{"formula": "NiRh2Ta", "sg": "P4/mmm", "case": "Va_Rh^{0} defect, 32-atom simulation cell", "xc": "r2SCAN", "density of states within about 0.4 eV of the Fermi level [states/eV per atom]": 0.606}
{"formula": "Ga4Nb2Ti", "sg": "I4/mmm", "case": "Va_Ti^{0} defect, 28-site supercell, all Δμ = 0 relative to the elemental phases", "xc": "r2SCAN+SOC", "defect formation energy [eV]": 2.32}
{"formula": "AgCuInPd2", "sg": "R3m", "xc": "r2SCAN", "volume [Å³/atom]": 16.1}
{"formula": "VRh6Al", "sg": "P4/mmm", "case": "neutral H interstitial, 32-atom cell, from the pure elements", "xc": "HSE06", "remark": "doubtful: it includes the strain energy of another functional's geometry", "defect formation energy [eV]": -0.17}
{"formula": "N8Sc5Y3", "sg": "C2/m", "case": "Va_Sc^{0} defect (site 1 of 3), 32-atom simulation cell", "xc": "LDA", "remark": "doubtful: the moment doesn't fit the electron count, so bands are partly filled on this k-mesh", "calculated widest gap near the Fermi level [eV]": 0.252, "calculated gap between filled and empty levels [eV]": 0.000}
{"formula": "wurtzite zinc selenide", "sg": "P63mc", "case": "Ca_Zn defect, on 1 of 24 sublattice sites", "xc": "HSE06", "substitution energy [eV]": -1.63}
{"formula": "FePd2O6", "sg": "P-31m", "case": "sheet, 2 layers", "xc": "rVV10", "remark": "doubtful", "cleavage energy [J/m2]": 0.51}
{"formula": "Cu3S8Ta2Tl3", "sg": "P1", "case": "Cd_Cu defect (site 2 of 2), on 1 of 6 sublattice sites", "xc": "DD-RSH-CAM", "calculated widest gap near the Fermi level [eV]": 1.661, "calculated gap between filled and empty levels [eV]": 0.892, "net spin moment of the cell [μB]": 1, "largest spin moment on one atom [μB]": 0.110}
{"formula": "Ni3RhAl8", "sg": "Pm-3m", "xc": "r2SCAN", "bulk modulus [GPa]": 125}
{"formula": "NbS6SnV", "sg": "P3m1", "case": "P_S defect (site 5 of 6), doped with 16.7% phosphorus", "xc": "r2SCAN+D3(BJ)", "lattice constant a [Å]": 3.466, "lattice constant c [Å]": 17.12, "mean distance from the doped site to its 3 nearest neighbours [Å]": 2.474, "change in volume per atom [%]": -0.828}
{"formula": "S4SnZr", "sg": "C2/m", "xc": "HISS", "calculated band gap [eV]": 2.20}
{"formula": "SSbSc4SeTe", "sg": "P2/m", "xc": "HSE06", "longitudinal speed of sound in a polycrystal [km/s]": 5.384, "transverse speed of sound in a polycrystal [km/s]": 3.128, "elastic Debye temperature [K]": 369.9}
{"formula": "NbRh(100) slab", "sg": "Pmma", "case": "6.8 Å thick film", "xc": "LDA", "density of states within about 0.2 eV of the Fermi level [states/eV per atom]": 1.210}
{"formula": "La3NiSn", "sg": "P63/mmc", "xc": "v2-sregTM", "density of states within about 0.2 eV of the Fermi level [states/eV per atom]": 1.098}
{"formula": "AlMo2W3", "sg": "Cm", "xc": "PBEsol", "density of states within about 0.4 eV of the Fermi level [states/eV per atom]": 0.564, "shear modulus (Hill average) [GPa]": 122.0, "Young's modulus (Hill average) [GPa]": 316.5, "highest zone-centre vibration of the computed cell [cm⁻¹]": 329.0, "energy of mixing from Mo5Al and W5Al in the C2/m structure [meV/atom]": -15.13, "Poisson's ratio (Hill average)": 0.297}
{"formula": "Ag5Al", "sg": "P4/mmm", "case": "Va_Al^{0} defect, 24-atom simulation cell", "xc": "AM05", "remark": "doubtful", "density of states within about 0.4 eV of the Fermi level [states/eV per atom]": 0.311}